## InGa2B2P5 [R3m], (11-20) surface, 5.4 Å film
HSE results
remark: doubtful: the cells may differ in a second way, such as a distortion that only some of them made, so their differences needn't come from the stated change
computed energy band gap: 0.5 eV